Calculated properties

r2SCAN meta-GGA run on Sr2Ir3AgGa4 (P-4m2), neutral O in an interstitial position (O_i), supercell of 30 atoms finished: D(E) averaged from about 0.4 eV below to about 0.4 eV above EF = 0.414 states/eV per atom
mTASK run on AsSeCl (P3m1), sheet, 1 layer finished: theoretical direct gap Eg,dir = 2.738 eV
HSE06 hybrid DFT run on MgV2P2O10 (C2/m), neutral interstitial P (P_i), supercell of 30 atoms (remark: doubtful) finished: theoretical widest band gap in the vicinity of the Fermi level = 1.702 eV
rMS-RPBEl run on MgGeN2 (I-42d), (110) surface, 5.0 Å film finished: electron affinity = 3.1 eV
AM05 run on Au2Zn3 (100) (Fdd2), film 9.2 angstroms in thickness (remark: doubtful: it includes the strain energy of another functional's geometry) finished: surface energy = 1.2 J m-2
DFT (PBEsol) run on hcp Fe (P63/mmc), Ge substituting for Fe, 1 in 36 (remark: doubtful: it relaxed to a cell whose proportions differ from the given one's by over 8%) finished: D(E) averaged from about 0.4 eV below to about 0.4 eV above EF = 1.207 states/eV per atom, near-EF spin polarization = 0.96 %, net spin magnetization integrated over the cell = 3.799 Bohr magnetons, maximum spin magnetic moment on a single atom = 1.027 Bohr magnetons
HSE06 hybrid DFT run on ordered Mg0.5Cd0.5S (100) (P-4m2), film 14.2 angstroms in thickness finished: theoretical band gap Eg = 3.1 eV
r2SCAN meta-GGA run on Al5Sb3Se3 (Pmm2) finished: enthalpy of formation = -0.6 eV per atom
BEEF-vdW run on chalcopyrite CuAlSe2, B substituting for Cu, 1 in 8 (remark: doubtful: the moment doesn't fit the electron count, so bands are partly filled on this k-mesh) finished: net spin magnetization integrated over the cell = 0.662 Bohr magnetons, maximum spin magnetic moment on a single atom = 0.130 Bohr magnetons
DFT-LDA run on Ti4InC2P (P-6m2) finished: D(E) averaged from about 0.4 eV below to about 0.4 eV above EF = 0.518 states/eV per atom
HSE12 run on MnCoGa (100) (I4mm), film 5.9 angstroms in thickness (remark: doubtful) finished: WF = 3.6 eV
vdW-DF2 run on TiPtO4 (100) (I4_1md), film 9.7 angstroms in thickness (remark: doubtful: it includes the strain energy of another functional's geometry) finished: surface energy = 1.1 J m-2